{"compound": "Ga4Ge2SeS", "space_group": "#82", "method": "r2SCAN meta-GGA", "electron effective mass [m0]": 0.07}
{"compound": "cupric hexafluorosilicate", "space_group": "#2", "system": "O dopant on a F site (O(F)) (site 1 of 3), 4.17% O doping", "method": "r2SCAN meta-GGA", "remark": "doubtful: the cell isn't fully relaxed", "total spin magnetic moment of the cell [μB]": 5, "largest local spin magnetic moment μ_spin [μB]": 0.836}